formula	symmetry	system	theory	calculated band gap [eV]
CdI2-type vanadium diiodide	P3̄m1, No. 164	[11̄00] axis strained uniaxially by +1.5%	DD-RSH-CAM	4.92
CaZnGe	Cmcm, No. 63	-	r2SCAN	0.00
aluminum monoxycarbide	R3̄m, No. 166	(112̄0)-plane biaxial strain: +3%	LMBJ	1.47
bismuth oxyselenide	I4/mmm, No. 139	-	r2SCAN	0.83
CsRbZnSe	F-43m	on the lattice of CsRbZnTe	HSE06	2.34
hexagonal Pd2Ge	P-62m	+3% biaxial strain in the (0001) plane, other dimensions held	PBEsol	0.00
H4SnP2F2	C2/m	-1% biaxial strain in the (001) plane	LDA	0.97
SrPbHf₂O₆	Imm2, No. 44	[001] axis strained uniaxially by +2%	optB86b-vdW	3.49